amorphous Ga2O3, O atom (bonded to 3 Ga; 3.09 Å from the defect) at an O vacancy (charge 0; the missing O was bonded to 3 Ga; nearest metals Ga at 1.4 Å, Ga at 1.5 Å, Ga at 2.8 Å, Ga at 3.2 Å and Ga at 3.3 Å); r²SCAN (remark: such values missed their lab check; a learned potential made the glass); quadrupole coupling C_Q of ¹⁷O: 5.65 MHz; field-gradient asymmetry η: 0.51
amorphous In-Ga mixed oxide with a molar In-to-Ga ratio of 1:5, O atom (bonded to 1 In and 2 Ga; 3.86 Å from the defect) at an O vacancy holding two H (charge 0; as two H on metals; the missing O was bonded to 1 In and 2 Ga; nearest metals Ga at 2.0 Å, In at 2.0 Å, Ga at 2.4 Å, Ga at 3.0 Å and Ga at 3.2 Å); HSE06 on r2SCAN geometries (remark: such values missed their lab check; a learned potential made the glass); quadrupole coupling C_Q of ¹⁷O: 5.74 MHz
amorphous multicomponent oxide with In, Ga and Zn cations in a mole ratio of 1:4:1, O atom (bonded to 1 Ga and 2 Zn; 3.31 Å from the defect) at an O vacancy (charge 0; the missing O was bonded to 3 Ga and 1 Zn; nearest metals Ga at 1.4 Å, Ga at 1.8 Å, Ga at 2.4 Å, Zn at 2.5 Å and Ga at 3.7 Å); HSE06 on r2SCAN geometries (remark: such values missed their lab check; a learned potential made the glass); quadrupole coupling C_Q of ¹⁷O: 4.91 MHz
amorphous multicomponent oxide with In, Ga and Zn cations in a mole ratio of 10:1:1, O atom (bonded to 4 In; 3.50 Å from the defect) at an O vacancy (charge +2; the missing O was bonded to 3 In and 1 Zn; nearest metals In at 2.0 Å, Zn at 2.2 Å, In at 2.2 Å, In at 2.9 Å and Zn at 3.1 Å); LAK on r2SCAN geometries (remark: such values missed their lab check; a learned potential made the glass; includes a lasting rearrangement of the glass); quadrupole coupling C_Q of ¹⁷O: 1.88 MHz
amorphous In-Ga-Zn oxide (In:Ga:Zn = 1:3:6), O atom (bonded to 1 Ga and 3 Zn; to 1 In, 1 Ga and 2 Zn without the defect; 3.44 Å from the defect) at interstitial H (charge -1; as a hydroxyl; nearest metals Zn at 2.6 Å, Zn at 2.6 Å, Zn at 2.6 Å, Ga at 2.7 Å and Zn at 2.7 Å); HSE06 on r2SCAN geometries (remark: such values missed their lab check; a learned potential made the glass; metals trap two of the electrons, and in HSE06 such forms are almost never as stable as charge +1; includes a lasting rearrangement of the glass); quadrupole coupling C_Q of ¹⁷O: -2.21 MHz
amorphous In-Zn mixed oxide with a molar In-to-Zn ratio of 1:5, O atom (bonded to 1 In and 3 Zn at 1.99 to 2.08 Å), non-defective cell, melt-quench realization 3; HSE06 on r2SCAN geometries (remark: such values missed their lab check; a learned potential made the glass); quadrupole coupling C_Q of ¹⁷O: -2.67 MHz
amorphous In-Zn mixed oxide with a molar In-to-Zn ratio of 5:1, O atom (bonded to 4 In at 2.14 to 2.29 Å), non-defective cell, melt-quench realization 3; r²SCAN (remark: such values missed their lab check; a learned potential made the glass); quadrupole coupling C_Q of ¹⁷O: 1.62 MHz; field-gradient asymmetry η: 0.07
amorphous Ga-Zn mixed oxide with a molar Ga-to-Zn ratio of 1:1, O atom (of a hydroxyl; neighbours Zn at 1.99 Å (which has 4 O), Zn at 2.01 Å (4 O), Zn at 2.18 Å (3 O); H at 0.992 Å; 0.99 Å from the defect) at interstitial H (charge -1; as a hydroxyl; nearest metals Zn at 2.3 Å, Zn at 2.5 Å, Zn at 2.6 Å, Zn at 2.6 Å and Ga at 2.8 Å); r²SCAN (remark: such values missed their lab check; a learned potential made the glass; metals trap two of the electrons; the sign means little, as η is near 1); quadrupole coupling C_Q of ¹⁷O: 4.30 MHz; field-gradient asymmetry η: 0.94
amorphous In-Zn oxide (In:Zn = 1:2), O atom (bonded to 4 Zn; 3.99 Å from the defect) at an O vacancy holding one H (charge +1; as H on metal; the missing O was bonded to 3 Zn; nearest metals Zn at 1.7 Å, Zn at 1.8 Å, Zn at 2.7 Å, Zn at 2.9 Å and Zn at 3.2 Å); HSE06 on r2SCAN geometries (remark: such values missed their lab check; a learned potential made the glass); quadrupole coupling C_Q of ¹⁷O: 1.87 MHz
amorphous In-Ga-Zn oxide (In:Ga:Zn = 5:1:6), O atom (bonded to 1 In and 3 Zn; 2.95 Å from the defect) at interstitial H (charge -1; as H on metal; nearest metals Zn at 1.7 Å, Zn at 1.8 Å, Zn at 2.9 Å, Zn at 2.9 Å and In at 3.1 Å); LAK on r2SCAN geometries (remark: such values missed their lab check; a learned potential made the glass; usually not the lowest form at this charge); quadrupole coupling C_Q of ¹⁷O: 1.25 MHz
amorphous Ga-Zn oxide (Ga:Zn = 5:1), O atom (bonded to 2 Ga and 1 Zn; 2.65 Å from the defect) at an O vacancy (charge 0; the missing O was bonded to 2 Ga and 1 Zn; nearest metals Ga at 1.4 Å, Ga at 1.6 Å, Zn at 2.3 Å, Ga at 2.8 Å and Ga at 3.2 Å); r²SCAN (remark: such values missed their lab check; a learned potential made the glass); quadrupole coupling C_Q of ¹⁷O: 6.05 MHz; field-gradient asymmetry η: 0.23
amorphous In-Zn mixed oxide with a molar In-to-Zn ratio of 1:1, O atom (bonded to 3 In; to 4 In without the defect; 3.93 Å from the defect) at interstitial H (charge -1; as H on metal; nearest metals In at 1.9 Å, In at 2.0 Å, In at 2.6 Å, In at 3.2 Å and In at 3.5 Å); LAK on r2SCAN geometries (remark: such values missed their lab check; a learned potential made the glass; usually not the lowest form at this charge); quadrupole coupling C_Q of ¹⁷O: 2.92 MHz
amorphous multicomponent oxide with In, Ga and Zn cations in a mole ratio of 3:1:1, O atom (bonded to 2 In and 1 Ga; 2.67 Å from the defect) at an O vacancy with one H 2.9 Å away (charge -1; as H on metal; the missing O was bonded to 2 In, 1 Ga and 1 Zn; the metals nearest to the vacant site are Ga at 1.4 Å, In at 2.0 Å, In at 2.2 Å, Zn at 2.4 Å and Ga at 3.2 Å); r²SCAN (remark: such values missed their lab check; a learned potential made the glass; the structure isn't a minimum in HSE06; it may ionize in a larger cell; metals trap two of the electrons, and in HSE06 such forms are almost never as stable as charge +1); quadrupole coupling C_Q of ¹⁷O: 2.63 MHz; field-gradient asymmetry η: 0.78
amorphous multicomponent oxide with In, Ga and Zn cations in a mole ratio of 1:2:1, O atom (bonded to 3 Ga; to 2 Ga without the defect; 3.86 Å from the defect) at interstitial H (charge -1; as H on metal; nearest metals Ga at 1.7 Å, In at 2.1 Å, Zn at 3.5 Å, Ga at 3.6 Å and Ga at 3.8 Å); HSE06 on r2SCAN geometries (remark: such values missed their lab check; a learned potential made the glass; usually not the lowest form at this charge; includes a lasting rearrangement of the glass); quadrupole coupling C_Q of ¹⁷O: 5.77 MHz
amorphous In-Zn mixed oxide with a molar In-to-Zn ratio of 2:1, O atom (bonded to 2 In and 1 Zn; to 3 In and 1 Zn without the defect; 2.88 Å from the defect) at an O vacancy holding one H (charge +1; as H on metal; the missing O was bonded to 3 In; nearest metals In at 1.7 Å, In at 2.0 Å, In at 3.3 Å, Zn at 3.5 Å and In at 3.6 Å); HSE06 on r2SCAN geometries (remark: such values missed their lab check; a learned potential made the glass; includes a lasting rearrangement of the glass); quadrupole coupling C_Q of ¹⁷O: 2.99 MHz
amorphous multicomponent oxide with In, Ga and Zn cations in a mole ratio of 4:2:3, O atom (bonded to 1 In, 2 Ga and 1 Zn; 2.79 Å from the defect) at an O vacancy holding one H (charge -1; as H on metal; the missing O was bonded to 1 In, 1 Ga and 2 Zn; nearest metals Zn at 1.6 Å, Ga at 1.7 Å, Zn at 2.0 Å, In at 2.6 Å and Zn at 3.2 Å); r²SCAN (remark: such values missed their lab check; a learned potential made the glass; it may ionize in a larger cell; metals trap two of the electrons, and in HSE06 such forms are almost never as stable as charge +1); quadrupole coupling C_Q of ¹⁷O: -1.92 MHz; field-gradient asymmetry η: 0.60
amorphous In-Ga mixed oxide with a molar In-to-Ga ratio of 2:1, O atom (neighbours In at 2.10 Å (which has 5 O), In at 2.11 Å (6 O), In at 2.15 Å (6 O); 3.66 Å from the defect) at interstitial H (charge -1; as H on metal; nearest metals Ga at 1.7 Å, In at 1.9 Å, In at 2.9 Å, In at 3.2 Å and Ga at 3.6 Å); LAK on r2SCAN geometries (remark: such values missed their lab check; a learned potential made the glass; usually not the lowest form at this charge); quadrupole coupling C_Q of ¹⁷O: 4.34 MHz; field-gradient asymmetry η: 0.26
amorphous In-Ga mixed oxide with a molar In-to-Ga ratio of 3:1, O atom (bonded to 4 In; 2.70 Å from the defect) at interstitial H (charge -1; as H on metal; nearest metals In at 1.7 Å, In at 2.0 Å, In at 3.0 Å, In at 3.3 Å and In at 3.4 Å); LAK on r2SCAN geometries (remark: such values missed their lab check; a learned potential made the glass; usually not the lowest form at this charge); quadrupole coupling C_Q of ¹⁷O: -2.99 MHz
amorphous multicomponent oxide with In, Ga and Zn cations in a mole ratio of 1:1:4, O atom (bonded to 1 In, 1 Ga and 2 Zn; 3.68 Å from the defect) at an O vacancy (charge 0; the missing O was bonded to 1 Ga and 2 Zn; nearest metals Ga at 1.5 Å, Zn at 1.7 Å, Zn at 2.2 Å, Zn at 3.1 Å and Zn at 3.2 Å); HSE06 on r2SCAN geometries (remark: such values missed their lab check; a learned potential made the glass); quadrupole coupling C_Q of ¹⁷O: 2.99 MHz
amorphous multicomponent oxide with In, Ga and Zn cations in a mole ratio of 2:3:1, O atom (bonded to 1 In, 2 Ga and 1 Zn at 1.89 to 2.13 Å), non-defective cell, melt-quench realization 5; HSE06 on r2SCAN geometries (remark: such values missed their lab check; a learned potential made the glass); quadrupole coupling C_Q of ¹⁷O: -2.26 MHz
InGaZnO4 in the amorphous state, O atom (bonded to 2 In, 1 Ga and 1 Zn; 2.65 Å from the defect) at an O vacancy holding one H (charge -1; as H on metal; the missing O was bonded to 1 Ga and 3 Zn; nearest metals Zn at 1.6 Å, Zn at 1.8 Å, Ga at 1.9 Å, Zn at 2.0 Å and In at 3.4 Å); LAK on r2SCAN geometries (remark: such values missed their lab check; a learned potential made the glass; metals trap two of the electrons, and in HSE06 such forms are almost never as stable as charge +1); quadrupole coupling C_Q of ¹⁷O: 1.71 MHz
amorphous multicomponent oxide with In, Ga and Zn cations in a mole ratio of 5:1:3, O atom (bonded to 1 Ga and 3 Zn; 3.06 Å from the defect) at an O vacancy holding one H (charge -1; as H on metal; the missing O was bonded to 4 In; nearest metals In at 1.7 Å, In at 1.8 Å, In at 2.2 Å, In at 2.4 Å and Zn at 3.2 Å); r²SCAN (remark: such values missed their lab check; a learned potential made the glass; it may ionize in a larger cell; metals trap two of the electrons, and in HSE06 such forms are almost never as stable as charge +1); quadrupole coupling C_Q of ¹⁷O: -1.48 MHz; field-gradient asymmetry η: 0.84
amorphous multicomponent oxide with In, Ga and Zn cations in a mole ratio of 2:1:2, O atom (bonded to 2 In and 2 Zn at 1.94 to 2.17 Å), non-defective cell, melt-quench realization 5; HSE06 on r2SCAN geometries (remark: such values missed their lab check; a learned potential made the glass); quadrupole coupling C_Q of ¹⁷O: -1.86 MHz
amorphous In-Zn mixed oxide with a molar In-to-Zn ratio of 1:3, O atom (bonded to 2 In and 2 Zn; 3.48 Å from the defect) at an O vacancy (charge +2; the missing O was bonded to 2 In and 2 Zn; nearest metals In at 2.4 Å, In at 2.5 Å, Zn at 2.5 Å, Zn at 2.9 Å and Zn at 2.9 Å); HSE06 on r2SCAN geometries (remark: such values missed their lab check; a learned potential made the glass); quadrupole coupling C_Q of ¹⁷O: 5.21 MHz
amorphous multicomponent oxide with In, Ga and Zn cations in a mole ratio of 2:1:3, O atom (bonded to 4 In at 2.14 to 2.48 Å), non-defective cell, melt-quench realization 5; r²SCAN (remark: such values missed their lab check; a learned potential made the glass); quadrupole coupling C_Q of ¹⁷O: -3.44 MHz; field-gradient asymmetry η: 0.54
amorphous multicomponent oxide with In, Ga and Zn cations in a mole ratio of 3:2:1, O atom (bonded to 2 In and 2 Ga; 2.44 Å from the defect) at interstitial H (charge -1; as H on metal; nearest metals Ga at 1.7 Å, Zn at 1.7 Å, Ga at 2.4 Å, In at 2.9 Å and In at 2.9 Å); r²SCAN (remark: such values missed their lab check; a learned potential made the glass; usually not the lowest form at this charge; the sign means little, as η is near 1); quadrupole coupling C_Q of ¹⁷O: 2.02 MHz; field-gradient asymmetry η: 0.95
amorphous Ga-Zn mixed oxide with a molar Ga-to-Zn ratio of 1:2, O atom (bonded to 1 Ga and 3 Zn; 3.44 Å from the defect) at an O vacancy holding one H (charge +1; as H on metal; the missing O was bonded to 4 Zn; nearest metals Zn at 1.7 Å, Zn at 2.0 Å, Zn at 2.2 Å, Zn at 2.7 Å and Zn at 3.2 Å); LAK on r2SCAN geometries (remark: such values missed their lab check; a learned potential made the glass); quadrupole coupling C_Q of ¹⁷O: 2.25 MHz
amorphous Ga-Zn mixed oxide with a molar Ga-to-Zn ratio of 1:5, O atom (bonded to 1 Ga and 2 Zn at 1.79 to 1.95 Å), non-defective cell, melt-quench realization 7; r²SCAN (remark: such values missed their lab check; a learned potential made the glass; the sign means little, as η is near 1); quadrupole coupling C_Q of ¹⁷O: -3.75 MHz; field-gradient asymmetry η: 0.90
amorphous In-Ga mixed oxide with a molar In-to-Ga ratio of 1:2, O atom (bonded to 1 In and 3 Ga; 3.56 Å from the defect) at an O vacancy holding one H (charge -1; as H on metal; the missing O was bonded to 1 In and 2 Ga; nearest metals Ga at 1.7 Å, Ga at 1.9 Å, In at 2.2 Å, In at 3.2 Å and Ga at 3.5 Å); r²SCAN (remark: such values missed their lab check; a learned potential made the glass; the structure isn't a minimum in HSE06; metals trap two of the electrons, and in HSE06 such forms are almost never as stable as charge +1); quadrupole coupling C_Q of ¹⁷O: 4.15 MHz; field-gradient asymmetry η: 0.49
amorphous In-Ga oxide (In:Ga = 1:1), O atom (bonded to 1 In and 2 Ga; 2.77 Å from the defect) at interstitial H (charge -1; as H on metal; nearest metals Ga at 1.6 Å, In at 2.0 Å, Ga at 2.7 Å, In at 2.7 Å and Ga at 3.3 Å); r²SCAN (remark: such values missed their lab check; a learned potential made the glass; usually not the lowest form at this charge); quadrupole coupling C_Q of ¹⁷O: 5.29 MHz; field-gradient asymmetry η: 0.63
amorphous multicomponent oxide with In, Ga and Zn cations in a mole ratio of 1:1:2, O atom (bonded to 1 In, 1 Ga and 2 Zn; to 1 In, 1 Ga and 1 Zn without the defect; 2.63 Å from the defect) at interstitial H (charge -1; as H on metal; nearest metals Zn at 1.6 Å, Zn at 1.9 Å, Ga at 2.5 Å, Zn at 2.6 Å and Ga at 3.0 Å); r²SCAN (remark: such values missed their lab check; a learned potential made the glass; usually not the lowest form at this charge); quadrupole coupling C_Q of ¹⁷O: 4.32 MHz; field-gradient asymmetry η: 0.85
amorphous Ga-Zn mixed oxide with a molar Ga-to-Zn ratio of 2:1, O atom (bonded to 2 Ga and 1 Zn; 3.72 Å from the defect) at interstitial H (charge -1; as a hydroxyl; nearest metals Ga at 2.4 Å, Ga at 2.4 Å, Ga at 2.6 Å, Ga at 2.9 Å and Ga at 3.0 Å); LAK on r2SCAN geometries (remark: such values missed their lab check; a learned potential made the glass; metals trap two of the electrons; includes a lasting rearrangement of the glass); quadrupole coupling C_Q of ¹⁷O: 5.39 MHz